åkermanite-type CoO7Si2Sr2
functional: DFT (r2SCAN)
G: 42 GPa
Young's modulus E: 110 GPa

Ca2NiP2Pt (space group Pmc2_1), interstitial carbon
functional: DFT (r2SCAN)
volume occupied by a single inserted C atom: 14.7 Å3
C-induced change in net cell magnetic moment (one atom added): 0.00 Bohr magnetons

BiInS2 (space group P2_1/m), (101) slab
functional: DFT (r2SCAN)
work function Φ: 4.92 eV

CaGeSr (space group Pnma)
functional: hybrid DFT (HSE06)
calculated minimum vertical gap between the valence and conduction bands: 0.87 eV
calculated E_g (with SOC): 0.85 eV
theoretical density: 3.59 g/cc
energy above the convex hull of competing phases: -31 meV per atom

Ba2FNbO9P2 (space group P2_1)
functional: DFT (r2SCAN)
theoretical density: 4.27 g/cc
energy above the convex hull of competing phases: -10 meV per atom
cohesive energy E_c: 5.96 eV per atom

hexagonal Bi2Ge2Te5 (space group P-3m1)
functional: the RPA on parting layers (on PBEsol's orbitals, with rev-vdW-DF2's spacing and relaxation)
RPA interlayer binding energy: 14.9 meV/Å²

As2CaRu2 (space group I4/mmm), (001) slab
functional: DFT (r2SCAN)
work function Φ: 2.00 eV

Bi7CrCu16O32 (space group C2)
functional: r²SCAN+U
volume: 11.4 Å^3/atom